Calculated properties

When the NH2N adsorbate on Ir(211) is calculated with rev-vdW-DF2 (remark: this method missed its lab check), the formation energy relative to NH3(g) and H2(g) is 0.46 eV. When one lithium atom on an unsupported 1T-ZrS2 monolayer with two sulfur vacancies, one on each side, at the closest possible distance (where it lands) is calculated with r2SCAN+rVV10, the electrons lost by Li according to Bader charge analysis is 0.91 e, the minimum Li–S separation is 2.36 Å and the minimum Li–Zr separation is 3.31 Å. When Σ3 [1-10] asymmetric tilt grain boundary with (22-1)/(001) boundary planes in fcc Au is calculated with GGA-PBEsol (remark: not checked against measurements), the work of separation of the interface is 1.95 J/m². When the [Ru(C3H4N2)(OH)(H2O)4]⁺ cation in water (octahedral, singlet, ligand bound by 1 ring N, protonated at ring N; ligand, in any protonation state: pyrazole) is calculated with ωB97M-V/SMD//B3LYP-D4 with no outer waters, the IAO charge on Ru is 0.87 e, the intrinsic atomic orbital charge on the pyrazole ligand is 0.17 e, the average IAO charge per water ligand is 0.15 e, the intrinsic atomic orbital (IAO) charge of the hydroxo ligand is -0.65 e and the charge of the most positive hydrogen atom in the intrinsic atomic orbital basis is 0.432 e.